[r2SCAN+rVV10] AgP3Se6 in R3: average volume per atom = 23.7 Å3/atom
[r2SCAN] OsScBa2O6 in I4/mmm: average volume per atom = 13.6 Å3/atom